Relaxed structures from a DFT study of the aqueous oxidation of the Ge-Si bond of GeH(SiH3)2-SiH3 (a cluster model of SiGe) by H2SO5; 3 further explicit waters, its parts already together, one-step oxidation

They can include metastable forms and fragments. Learned potentials proposed many of the starting structures.

The reactants' complex (1 Ge, 18 H, 8 O, 1 S and 3 Si atoms, singlet), relaxed in B3LYP-D4 in a continuum of water:
31
pbc="F F F"
Si 2.654 1.761 -0.663
Ge 2.506 -0.431 -1.611
Si 3.225 -2.054 -0.007
Si 0.338 -0.861 -2.53
O -3.088 -0.761 0.824
O -2.187 -1.833 0.507
S -0.719 -1.628 1.272
O -0.059 -0.525 0.571
O -0.137 -2.922 1.022
O -1.03 -1.31 2.655
O -2.904 1.362 -0.903
O -1.763 1.421 3.166
O -0.998 1.905 0.792
H 4.072 2.208 -0.612
H 1.886 2.744 -1.472
H 2.115 1.771 0.721
H 3.519 -0.478 -2.784
H 2.764 -1.7 1.358
H 2.728 -3.411 -0.35
H 4.713 -2.099 0.008
H -0.249 -2.122 -2.017
H 0.464 -0.992 -4.009
H -0.595 0.261 -2.265
H -2.984 -0.123 0.07
H -1.591 0.454 3.143
H -2.569 1.266 -1.81
H -3.719 1.886 -0.973
H -2.717 1.508 3.324
H -1.381 1.838 1.754
H -1.771 1.847 0.142
H -0.526 1.021 0.677

The products' complex (1 Ge, 18 H, 8 O, 1 S and 3 Si atoms, singlet), relaxed in B3LYP-D4 in a continuum of water:
31
pbc="F F F"
Si -1.333 -0.198 -3.375
Ge 0.769 0.111 -2.261
Si 2.635 -1.266 -2.87
Si 2.152 1.767 2.144
O -1.325 -0.836 3.46
O 0.451 -0.319 -0.431
S -0.137 -1.722 0.018
O -1.586 -1.639 -0.194
O 0.225 -1.828 1.431
O 0.498 -2.719 -0.83
O -3.019 0.625 0.317
O 0.699 1.686 1.331
O -1.69 1.42 2.336
H -2.395 0.544 -2.654
H -1.663 -1.64 -3.447
H -1.185 0.347 -4.748
H 1.134 1.591 -2.052
H 3.448 -1.524 -1.657
H 3.452 -0.528 -3.868
H 2.169 -2.54 -3.466
H 3.26 1.983 1.182
H 2.399 0.518 2.904
H 2.035 2.915 3.069
H -0.754 -1.257 2.773
H -0.781 -0.796 4.263
H -2.524 -0.197 0.077
H -2.949 1.202 -0.46
H -1.572 0.54 2.867
H 0.608 0.968 0.653
H -0.764 1.627 1.983
H -2.257 1.165 1.506

The products' complex (1 Ge, 18 H, 8 O, 1 S and 3 Si atoms, singlet), relaxed in B3LYP-D4 in a continuum of water:
31
pbc="F F F"
Si 3.911 -0.977 -0.321
Ge 1.521 -1.18 -0.387
Si 0.449 -2.666 1.163
Si -0.548 2.349 -2.324
O -2.906 0.65 -0.022
O 0.858 0.551 -0.004
S 1.076 1.272 1.372
O 2.508 1.442 1.567
O 0.473 0.41 2.399
O 0.352 2.541 1.214
O -2.281 -1.337 -1.545
O -1.323 2.55 -0.858
O -2.232 0.195 2.379
H 4.48 -2.102 -1.107
H 4.4 -1.061 1.075
H 4.313 0.311 -0.936
H 0.967 -1.304 -1.817
H 1.142 -2.645 2.472
H 0.539 -4.033 0.587
H -0.976 -2.292 1.319
H 0.83 2.883 -2.24
H -1.331 3.105 -3.329
H -0.523 0.919 -2.71
H -2.335 1.421 -0.352
H -2.661 -0.16 -0.596
H -2.289 -2.195 -1.092
H -1.366 -1.223 -1.853
H -2.629 0.448 0.961
H -0.723 2.601 -0.064
H -1.244 0.247 2.427
H -2.453 -0.718 2.623
